[r2SCAN] Ta2VPtN (P4/mmm): Ta 5d orbital occupancy per atom = 3.8, occupied Ta 5d band center relative to the Fermi level = -3.30 eV, V 3d orbital occupancy per atom = 3.8, occupied V 3d band center relative to the Fermi level = -2.34 eV, Pt 5d orbital occupancy per atom = 8.8, occupied Pt 5d band center relative to the Fermi level = -4.23 eV
[r2SCAN] Y₄Fe₄Co₁₂B₃C (P6̄m2): Y 4d orbital occupancy per atom = 2.3, occupied Y 4d band center relative to the Fermi level = -2.79 eV, Fe 3d orbital occupancy per atom = 6.6, occupied Fe 3d band center relative to the Fermi level = -3.20 eV, Co 3d orbital occupancy per atom = 7.8, occupied Co 3d band center relative to the Fermi level = -2.42 eV
[r2SCAN+rVV10] Cu2MnSiTe4 (I-42m): Cu 3d orbital occupancy per atom = 9.8, occupied Cu 3d band centre relative to the VBM = -2.29 eV, Mn 3d orbital occupancy per atom = 5.4, occupied Mn 3d band centre relative to the VBM = -3.62 eV, Si 3p orbital occupancy per atom = 2.5, Te 5s orbital occupancy per atom = 1.8
[r2SCAN] Bi₂SiO₅ (C2/c): Bi 6s orbital occupancy per atom = 1.8, occupied Bi 6s band centre relative to the VBM = -7.98 eV, Bi 6p orbital occupancy per atom = 1.2, occupied Bi 6p band centre relative to the VBM = -3.87 eV, Si 3p orbital occupancy per atom = 0.9, occupied Si 3p band centre relative to the VBM = -4.23 eV
[r2SCAN] Ti₅GaTe₂ (I4/mcm): Ti 3d orbital occupancy per atom = 3.1, occupied Ti 3d band center relative to the Fermi level = -1.54 eV, Ga 4s orbital occupancy per atom = 1.1, occupied Ga 4s band center relative to the Fermi level = -7.12 eV, Ga 4p orbital occupancy per atom = 2.7, occupied Ga 4p band center relative to the Fermi level = -2.95 eV
[r2SCAN] Rb₂HfTeO₆ (Fm3̄m): Te 5p orbital occupancy per atom = 1.3, occupied Te 5p band centre relative to the VBM = -5.47 eV, O 2p orbital occupancy per atom = 5.1, occupied O 2p band centre relative to the VBM = -2.09 eV
[r2SCAN] K₂PbNb₂O₇ (I4/mmm): K 3p orbital occupancy per atom = 6.0, occupied K 3p band centre relative to the VBM = -12.11 eV, Pb 6s orbital occupancy per atom = 1.9, occupied Pb 6s band centre relative to the VBM = -5.49 eV, Pb 6p orbital occupancy per atom = 0.8, occupied Pb 6p band centre relative to the VBM = -3.21 eV
[r2SCAN] SrScBS4 (P21/m): Sc 3d orbital occupancy per atom = 1.5, B 2p orbital occupancy per atom = 2.3, S 3p orbital occupancy per atom = 4.8, occupied S 3p band centre relative to the VBM = -2.86 eV
[r2SCAN] FeCuSb₆ (C2/m): Fe 3d orbital occupancy per atom = 7.1, occupied Fe 3d band center relative to the Fermi level = -1.62 eV, Cu 3d orbital occupancy per atom = 9.7, occupied Cu 3d band center relative to the Fermi level = -3.95 eV, Sb 5s orbital occupancy per atom = 1.7, occupied Sb 5s band center relative to the Fermi level = -9.46 eV
[r2SCAN+rVV10] NaI·2H₂O (P1̄): O 2p orbital occupancy per atom = 5.0, occupied O 2p band centre relative to the VBM = -4.54 eV, H 1s orbital occupancy per atom = 0.4, occupied H 1s band centre relative to the VBM = -7.31 eV, I 5p orbital occupancy per atom = 5.6, occupied I 5p band centre relative to the VBM = -0.56 eV
[r2SCAN+rVV10] C₇H₉N (C2/c): C 2p orbital occupancy per atom = 2.9, occupied C 2p band centre relative to the VBM = -4.25 eV, H 1s orbital occupancy per atom = 0.7, occupied H 1s band centre relative to the VBM = -4.60 eV, N 2p orbital occupancy per atom = 3.4, occupied N 2p band centre relative to the VBM = -2.76 eV
[r2SCAN] BaCu₃Al₂ (Cmcm): Ba 5p orbital occupancy per atom = 6.0, occupied Ba 5p band center relative to the Fermi level = -13.70 eV, Cu 3d orbital occupancy per atom = 9.8, occupied Cu 3d band center relative to the Fermi level = -3.23 eV, Al 3p orbital occupancy per atom = 2.9, occupied Al 3p band center relative to the Fermi level = -3.01 eV
[r2SCAN] Rb₂Zr(PO₄)₂ (P3̄): Rb 4p orbital occupancy per atom = 6.0, occupied Rb 4p band centre relative to the VBM = -8.57 eV, Zr 4d orbital occupancy per atom = 1.7, occupied Zr 4d band centre relative to the VBM = -3.86 eV, P 3p orbital occupancy per atom = 1.0, occupied P 3p band centre relative to the VBM = -4.67 eV
[r2SCAN] Bi₃O₄At (P4/mmm): Bi 6s orbital occupancy per atom = 1.8, occupied Bi 6s band centre relative to the VBM = -9.11 eV, Bi 6p orbital occupancy per atom = 1.4, occupied Bi 6p band centre relative to the VBM = -4.14 eV, O 2p orbital occupancy per atom = 5.0, occupied O 2p band centre relative to the VBM = -3.19 eV
[r2SCAN+rVV10] Ba₃SiS₅ (Pnma): Ba 5p orbital occupancy per atom = 6.0, occupied Ba 5p band centre relative to the VBM = -12.09 eV, Si 3p orbital occupancy per atom = 2.3, S 3p orbital occupancy per atom = 5.1, occupied S 3p band centre relative to the VBM = -1.93 eV
[r2SCAN] Sc₄Ir₂Ga (R3̄m): Sc 3d orbital occupancy per atom = 1.8, occupied Sc 3d band center relative to the Fermi level = -2.19 eV, Ir 5d orbital occupancy per atom = 8.1, occupied Ir 5d band center relative to the Fermi level = -2.89 eV, Ga 4s orbital occupancy per atom = 1.3, occupied Ga 4s band center relative to the Fermi level = -6.73 eV